{"formula": "Mo3AlB8", "sg": "P6/mmm", "case": "interstitial H", "xc": "r²SCAN", "binding energy of one added H atom [eV]": -1.97, "volume that one added H atom takes up [Å³]": 8.3, "change of the cell's net moment with one H atom added [μB]": 0.00}
{"formula": "In4Sb3P", "sg": "Pmm2, #25", "case": "H in an interstitial position (H_i)", "xc": "r2SCAN+rVV10", "remark": "in a cell of 16 atoms", "binding energy of one added H atom [eV]": -1.14, "volume that one added H atom takes up [Å³]": 20.7}
{"formula": "NaCl-type SnTe", "case": "H in an interstitial position (H_i)", "xc": "r²SCAN", "remark": "may include the filling of a band", "binding energy of one added H atom [eV]": -1.19}
{"formula": "Ta6MoN7", "sg": "P-6, #174", "case": "H in an interstitial position (H_i)", "xc": "r²SCAN", "binding energy of one added H atom [eV]": -1.36, "volume that one added H atom takes up [Å³]": 2.8, "change of the cell's net moment with one H atom added [μB]": 0.00}
{"formula": "Ru3IrTe8", "sg": "R-3, #148", "case": "H in an interstitial position (H_i)", "xc": "r²SCAN", "binding energy of one added H atom [eV]": -1.02, "volume that one added H atom takes up [Å³]": 3.8, "change of the cell's net moment with one H atom added [μB]": 0.00}
{"formula": "W2Ru5SiB2", "sg": "P4/mbm, #127", "case": "H in an interstitial position (H_i)", "xc": "r²SCAN", "binding energy of one added H atom [eV]": -0.66, "volume that one added H atom takes up [Å³]": 2.9, "change of the cell's net moment with one H atom added [μB]": 0.00}
{"formula": "IrPtCu2Be4", "sg": "I4/mmm, #139", "case": "H in an interstitial position (H_i)", "xc": "r²SCAN", "remark": "in a cell of 16 atoms", "binding energy of one added H atom [eV]": -1.03, "volume that one added H atom takes up [Å³]": 2.8}
{"formula": "La3Pd4Sb4", "sg": "Immm, #71", "case": "H in an interstitial position (H_i)", "xc": "r²SCAN", "binding energy of one added H atom [eV]": 0.41, "volume that one added H atom takes up [Å³]": 0.8, "change of the cell's net moment with one H atom added [μB]": 0.00}
{"formula": "BaSi2O5", "sg": "P3121, #152", "case": "H in an interstitial position (H_i)", "xc": "r²SCAN", "binding energy of one added H atom [eV]": -2.44, "volume that one added H atom takes up [Å³]": 2.1, "change of the cell's net moment with one H atom added [μB]": 1}
{"formula": "Ca3In2Si3O12 garnet", "case": "H in an interstitial position (H_i)", "xc": "r²SCAN", "binding energy of one added H atom [eV]": -2.62, "volume that one added H atom takes up [Å³]": 11.6, "change of the cell's net moment with one H atom added [μB]": 1}
{"formula": "Ca6Nb10C15", "sg": "Im-3m, #229", "case": "H in an interstitial position (H_i)", "xc": "r²SCAN", "binding energy of one added H atom [eV]": 1.59, "volume that one added H atom takes up [Å³]": 0.3, "change of the cell's net moment with one H atom added [μB]": -0.77}
{"formula": "BaAgIn4", "sg": "Cmcm", "case": "interstitial H", "xc": "r²SCAN", "binding energy of one added H atom [eV]": -0.26, "volume that one added H atom takes up [Å³]": 9.7, "change of the cell's net moment with one H atom added [μB]": 0.00}
{"formula": "Mg11Zn4TiS16", "sg": "Fmm2, #42", "case": "H in an interstitial position (H_i)", "xc": "r²SCAN", "binding energy of one added H atom [eV]": -0.77, "volume that one added H atom takes up [Å³]": 19.5, "change of the cell's net moment with one H atom added [μB]": -0.92}
{"formula": "TbYSb2", "sg": "P-3m1, #164", "case": "H in an interstitial position (H_i)", "xc": "r2SCAN+rVV10", "remark": "in a cell of 12 atoms", "binding energy of one added H atom [eV]": -0.70, "volume that one added H atom takes up [Å³]": 2.7}
{"formula": "Fe3Ge", "sg": "Pm-3m", "case": "interstitial H", "xc": "r²SCAN", "binding energy of one added H atom [eV]": -0.12, "volume that one added H atom takes up [Å³]": 2.9, "change of the cell's net moment with one H atom added [μB]": 0.46, "net moment lost on adding one H atom [μB]": -0.46}
{"formula": "MoAs2", "sg": "C2/m", "case": "interstitial H", "xc": "r²SCAN", "binding energy of one added H atom [eV]": -1.08, "volume that one added H atom takes up [Å³]": 3.7, "change of the cell's net moment with one H atom added [μB]": 0.00}
{"formula": "half-Heusler ScNiSb", "sg": "F-43m", "case": "interstitial H", "xc": "r2SCAN+rVV10", "binding energy of one added H atom [eV]": -1.14, "volume that one added H atom takes up [Å³]": 3.7, "change of the cell's net moment with one H atom added [μB]": 0.00}
{"formula": "CoRhGa2", "sg": "P4/mmm, #123", "case": "H in an interstitial position (H_i)", "xc": "r²SCAN", "binding energy of one added H atom [eV]": -0.87, "volume that one added H atom takes up [Å³]": 4.7, "change of the cell's net moment with one H atom added [μB]": 0.00}
{"formula": "Ni2P", "sg": "Fm-3m", "case": "interstitial H", "xc": "r²SCAN", "binding energy of one added H atom [eV]": -1.23, "volume that one added H atom takes up [Å³]": 2.7, "change of the cell's net moment with one H atom added [μB]": 0.00}
{"formula": "Ti2Os3Si", "sg": "Cmmm", "case": "interstitial H", "xc": "r²SCAN", "binding energy of one added H atom [eV]": -0.86, "volume that one added H atom takes up [Å³]": 2.9, "change of the cell's net moment with one H atom added [μB]": 0.00}
{"formula": "Li2HfO3", "sg": "C2/c", "case": "interstitial H", "xc": "r²SCAN", "binding energy of one added H atom [eV]": -2.84, "volume that one added H atom takes up [Å³]": 6.5, "change of the cell's net moment with one H atom added [μB]": 1}
{"formula": "Pt3InSn5", "sg": "Imm2", "case": "interstitial H", "xc": "BEEF-vdW", "remark": "in a cell of 18 atoms", "binding energy of one added H atom [eV]": -1.00, "volume that one added H atom takes up [Å³]": 7.7}
{"formula": "FeNi8Ga3", "sg": "Immm, #71", "case": "H in an interstitial position (H_i)", "xc": "r²SCAN", "binding energy of one added H atom [eV]": -0.30, "volume that one added H atom takes up [Å³]": 2.6, "change of the cell's net moment with one H atom added [μB]": 0.06, "net moment lost on adding one H atom [μB]": -0.06}
{"formula": "half-Heusler TaIrGe", "case": "H in an interstitial position (H_i)", "xc": "r²SCAN", "remark": "may include the filling of a band", "binding energy of one added H atom [eV]": -1.63}